{"compound": "non-crystalline In-Ga oxide of metal composition In:Ga = 1:5", "system": "O atom (bonded to 1 In and 2 Ga; 3.97 Å from the defect) at interstitial H (charge +1; as a hydroxyl; nearest metals Ga at 2.4 Å, Ga at 2.6 Å, Ga at 2.9 Å, Ga at 2.9 Å and In at 3.1 Å)", "method": "HSE06 on r²SCAN geometries", "remark": "such values missed their lab check; a learned potential made the glass; includes a lasting rearrangement of the glass", "quadrupole coupling C_Q of ¹⁷O [MHz]": 5.60}
{"compound": "non-crystalline In-Zn oxide of metal composition In:Zn = 5:1", "system": "O atom (bonded to 5 In; to 4 In without the defect; 3.98 Å from the defect) at an O vacancy (charge 0; the missing O was bonded to 2 In and 1 Zn; nearest metals Zn at 1.7 Å, In at 2.1 Å, In at 2.5 Å, Zn at 2.7 Å and In at 3.0 Å)", "method": "LAK on r²SCAN geometries", "remark": "such values missed their lab check; a learned potential made the glass; it may ionize in a larger cell", "quadrupole coupling C_Q of ¹⁷O [MHz]": -2.98}
{"compound": "amorphous oxide with a metal composition of In:Ga:Zn = 3:1:1", "system": "O atom (bonded to 1 In, 1 Ga and 2 Zn; 2.49 Å from the defect) at an O vacancy holding one H (charge +1; as H on metal; the missing O was bonded to 3 In; nearest metals In at 2.0 Å, In at 2.1 Å, In at 2.3 Å, Zn at 2.8 Å and Ga at 3.3 Å)", "method": "r²SCAN", "remark": "such values missed their lab check; a learned potential made the glass; includes a lasting rearrangement of the glass", "quadrupole coupling C_Q of ¹⁷O [MHz]": 2.57, "field-gradient asymmetry η": 0.45}
{"compound": "amorphous Ga-Zn oxide (Ga:Zn = 1:5)", "system": "O atom (bonded to 4 Zn; 3.07 Å from the defect) at an O vacancy holding two H (charge 0; as two H on metals; the missing O was bonded to 4 Zn; nearest metals Zn at 1.6 Å, Zn at 2.1 Å, Zn at 2.1 Å, Zn at 2.7 Å and Zn at 3.5 Å)", "method": "HSE06 on r²SCAN geometries", "remark": "such values missed their lab check; a learned potential made the glass; includes a lasting rearrangement of the glass", "quadrupole coupling C_Q of ¹⁷O [MHz]": -1.26}
{"compound": "non-crystalline Ga-Zn oxide of metal composition Ga:Zn = 1:2", "system": "O atom (of a hydroxyl; neighbours Zn at 1.87 Å (which has 4 O), Zn at 1.93 Å (4 O); H at 0.972 Å; 0.97 Å from the defect) at interstitial H (charge +1; as a hydroxyl; nearest metals Zn at 2.4 Å, Zn at 2.5 Å, Ga at 2.6 Å, Zn at 2.7 Å and Ga at 3.4 Å)", "method": "r²SCAN", "remark": "such values missed their lab check; a learned potential made the glass; includes a lasting rearrangement of the glass; the sign means little, as η is near 1", "quadrupole coupling C_Q of ¹⁷O [MHz]": 6.23, "field-gradient asymmetry η": 0.96}
{"compound": "amorphous In-Ga-Zn oxide (In:Ga:Zn = 1:1:4)", "system": "O atom (bonded to 1 In, 1 Ga and 1 Zn; 3.71 Å from the defect) at interstitial H (charge -1; as a hydroxyl; nearest metals Ga at 2.5 Å, Zn at 2.6 Å, Zn at 2.6 Å, Zn at 2.9 Å and Ga at 2.9 Å)", "method": "LAK on r²SCAN geometries", "remark": "such values missed their lab check; a learned potential made the glass; it may ionize in a larger cell; metals trap two of the electrons, and in HSE06 such forms are almost never as stable as charge +1", "quadrupole coupling C_Q of ¹⁷O [MHz]": 3.79}
{"compound": "non-crystalline In-Ga oxide of metal composition In:Ga = 1:2", "system": "O atom (bonded to 2 In and 2 Ga; 3.09 Å from the defect) at interstitial H (charge -1; as H on metal; nearest metals Ga at 1.7 Å, Ga at 1.9 Å, In at 3.3 Å, Ga at 3.4 Å and Ga at 3.4 Å)", "method": "HSE06 on r²SCAN geometries", "remark": "such values missed their lab check; a learned potential made the glass; usually not the lowest form at this charge", "quadrupole coupling C_Q of ¹⁷O [MHz]": -3.62}
{"compound": "amorphous oxide with a metal composition of In:Ga:Zn = 3:2:1", "system": "O atom (bonded to 3 In; 2.78 Å from the defect) at an O vacancy with one H 2.0 Å away (charge -1; as H on metal; the missing O was bonded to 3 In and 1 Ga; the metals nearest to the vacant site are Ga at 1.8 Å, In at 1.8 Å, In at 2.2 Å, In at 2.4 Å and Ga at 3.8 Å)", "method": "r²SCAN", "remark": "such values missed their lab check; a learned potential made the glass; it may ionize in a larger cell; metals trap two of the electrons, and in HSE06 such forms are almost never as stable as charge +1", "quadrupole coupling C_Q of ¹⁷O [MHz]": 5.53, "field-gradient asymmetry η": 0.28}
{"compound": "amorphous oxide with a metal composition of In:Ga:Zn = 2:3:1", "system": "O atom (bonded to 2 In and 1 Ga at 1.84 to 2.19 Å), undefected host, quenched structure no. 7", "method": "r²SCAN with semicore states", "remark": "such values missed their lab check; a learned potential made the glass", "quadrupole coupling C_Q of ¹⁷O [MHz]": 5.36}
{"compound": "non-crystalline Ga-Zn oxide of metal composition Ga:Zn = 2:1", "system": "O atom (bonded to 2 Ga and 1 Zn; 2.80 Å from the defect) at interstitial H (charge -1; as a hydroxyl; nearest metals Ga at 2.4 Å, Zn at 2.5 Å, Ga at 2.7 Å, Zn at 2.8 Å and Ga at 2.9 Å)", "method": "LAK on r²SCAN geometries", "remark": "such values missed their lab check; a learned potential made the glass; metals trap two of the electrons; includes a lasting rearrangement of the glass", "quadrupole coupling C_Q of ¹⁷O [MHz]": 4.38}
{"compound": "amorphous In-Ga oxide (In:Ga = 2:1)", "system": "O atom (bonded to 1 In and 2 Ga; to 2 In and 1 Ga without the defect; 3.95 Å from the defect) at an O vacancy (charge 0; the missing O was bonded to 4 In; nearest metals In at 1.7 Å, In at 1.9 Å, In at 2.3 Å, In at 2.4 Å and Ga at 3.5 Å)", "method": "HSE06 on r²SCAN geometries", "remark": "such values missed their lab check; a learned potential made the glass; it may ionize in a larger cell; the sign means little, as η is near 1", "quadrupole coupling C_Q of ¹⁷O [MHz]": 4.58}
{"compound": "In₂O₃ with an amorphous structure", "system": "O atom (bonded to 4 In; 3.21 Å from the defect) at two interstitial H from a split H2 (charge 0; as one H on metal and a hydroxyl; the metals nearest to either H are In at 1.7 Å, In at 2.7 Å, In at 2.8 Å, In at 2.9 Å and In at 3.2 Å)", "method": "LAK on r²SCAN geometries", "remark": "such values missed their lab check; a learned potential made the glass; includes a lasting rearrangement of the glass", "quadrupole coupling C_Q of ¹⁷O [MHz]": -1.53}
{"compound": "non-crystalline In-Ga oxide of metal composition In:Ga = 1:1", "system": "O atom (bonded to 2 In and 1 Ga at 1.92 to 2.15 Å), undefected host, quenched structure no. 6", "method": "LAK on r²SCAN geometries", "remark": "such values missed their lab check; a learned potential made the glass", "quadrupole coupling C_Q of ¹⁷O [MHz]": 3.57}
{"compound": "non-crystalline Ga-Zn oxide of metal composition Ga:Zn = 5:1", "system": "O atom (bonded to 3 Ga; 3.94 Å from the defect) at interstitial H (charge -1; as a hydroxyl; nearest metals Zn at 2.5 Å, Ga at 2.5 Å, Zn at 2.6 Å, Ga at 2.8 Å and Ga at 3.0 Å)", "method": "LAK on r²SCAN geometries", "remark": "such values missed their lab check; a learned potential made the glass; metals trap two of the electrons", "quadrupole coupling C_Q of ¹⁷O [MHz]": 6.04}
{"compound": "non-crystalline Ga-Zn oxide of metal composition Ga:Zn = 1:1", "system": "O atom (bonded to 2 Ga and 2 Zn; 3.21 Å from the defect) at an O vacancy (charge 0; the missing O was bonded to 1 Ga and 3 Zn; nearest metals Zn at 1.6 Å, Zn at 1.6 Å, Zn at 1.9 Å, Ga at 2.2 Å and Ga at 3.2 Å)", "method": "r²SCAN", "remark": "such values missed their lab check; a learned potential made the glass", "quadrupole coupling C_Q of ¹⁷O [MHz]": 1.43, "field-gradient asymmetry η": 0.61}
{"compound": "non-crystalline In-Zn oxide of metal composition In:Zn = 1:3", "system": "O atom (bonded to 1 In and 3 Zn; 3.64 Å from the defect) at an O vacancy (charge +2; the missing O was bonded to 1 In and 3 Zn; nearest metals Zn at 2.2 Å, Zn at 2.4 Å, Zn at 2.4 Å, In at 2.6 Å and Zn at 3.1 Å)", "method": "LAK on r²SCAN geometries", "remark": "such values missed their lab check; a learned potential made the glass", "quadrupole coupling C_Q of ¹⁷O [MHz]": -3.43}